According to SevenNet-l3i5 (machine-learned potential), ordered InAs0.5Sb0.5 (#115) (pressurized to 4.5 GPa) has an average volume per atom of 30 Å^3/atom.
At the DFT-PBEsol level, ordered Cd0.75Hg0.25Se (#156) shows an average volume per atom of 28 Å^3/atom.
According to PET-OMat-S+D3(BJ) (machine-learned potential), ordered W0.5Mo0.5O2 (#187) (-3% (0001) biaxial strain) (remark: without LO-TO splitting) has a highest optical phonon frequency at Γ of 768 cm^-1.
At the PBE+D3(BJ) level, CaS3 (#25) shows an average volume per atom of 21 Å^3/atom.
According to DFT-HSE06, a sheet of SnBiSbSe4 has a calculated energy band gap of 0.7 eV.
According to rev-vdW-DF2, GaSe (#12) has a lowest optical phonon frequency at Γ (imaginary shown as negative) of 93.85 cm^-1.
At the DFT-PBEsol level, FeCoB2 (#11) (+4.5% [001] uniaxial strain, lateral dimensions fixed) shows a net magnetic moment μ of 0.3 μB/atom.
At the MACE-MPA-0 (machine-learned potential) level, Sr2PVO6 (#123) shows an average volume per atom of 11 Å^3/atom.